Ba2O6RuTi in #139, La substituting for Ba (LaBa), substitution level 1/6 / r2SCAN meta-GGA / energy of substitution: -1.86 eV
Ag3Te4V in #31, Ta substituting for vanadium (Ta_V), substitution level 1/4 / DFT (PBEsol) / energy of substitution: 0.07 eV
wurtzite zinc selenide, Ca substituting for Zn (CaZn), substitution level 1/24 / HSE06 hybrid DFT / energy of substitution: -1.63 eV
CdHg6Te7 in #8, Bi substituting for Te (BiTe) (site 2 of 7), substitution level 1/21 / MACE-MPA-0 (machine-learned potential) / energy of substitution: 1.07 eV
cubic gadolinium oxide, Mo substituting for Gd (MoGd) (site 2 of 2), substitution level 1/16 / DFT (PBEsol) / energy of substitution: 6.47 eV
Al3As2Ga5Sb6 in #6, Se substituting for As (SeAs) (next to 2 Al and 2 Ga), substitution level 1/4 / HSE06 hybrid DFT (remark: doubtful) / energy of substitution: 0.28 eV
In2Al5P2As5 in Cm, Pb substituting for In (next to 4 As), 1 in 6 / HSE06 hybrid DFT (remark: doubtful: it includes the strain energy of another functional's geometry) / energy of substitution: 1.84 eV
MoSSe in #156, I substituting for Se (ISe) (site 3 of 3), substitution level 1/12 / PET-OMat-S+D3(BJ) (machine-learned potential) / energy of substitution: 1.06 eV
AgTi2 in #139, Sb substituting for Ti (SbTi), substitution level 1/18 / r2SCAN meta-GGA / energy of substitution: -0.48 eV
Al5As3InSb3 in #156, Si substituting for Sb (SiSb) (site 3 of 3), substitution level 1/9 / rMS-RPBEl (remark: doubtful) / energy of substitution: 0.72 eV
Y7Ga3N2 in P2/m, Cd substituting for Ga (16-fold site), 1 in 6 / PET-MAD-S 1.6 (machine-learned potential) / energy of substitution: 0.00 eV
Au4Ga3Y2Zn in #21, Ni substituting for Au (NiAu) (site 2 of 3), substitution level 1/12 / r²SCAN+rVV10 / energy of substitution: 0.18 eV